Q: What does optB88-vdW give for Fr₂TlIn₃Cl₆ (Amm2, orthorhombic)?
A: The hole effective mass (harmonic mean over directions) is 0.767 mₑ.

Q: What does DFT-PBEsol give for Mg₄HgZnTe₆ (P3m1, trigonal)?
A: The hole effective mass (harmonic mean over directions) is 0.233 mₑ, the shear modulus (VRH average) is 12.49 GPa, the Hill-averaged Young's modulus is 33.82 GPa, the elastic stiffness c11 is 56.18 GPa and the elastic stiffness c12 is 31.49 GPa.